At the r2SCAN molecular dynamics level, the recoil ejection of Si from the surface of Si(100)-(2×1):OH,H (one OH and one H per dimer, same-side OH ordering along the row) (out-of-plane outward kick to Si, surface bonds 4 Si-Si, 3.26 Å below the highest atom, 1.18 nm² cell, T 0 K) (remark: not checked against measurements) shows an estimated final outward KE of ejected Si following a recoil of 14.11 eV of 1.22 eV and an estimated final outward KE of ejected Si following a recoil of 16.16 eV of 3.47 eV.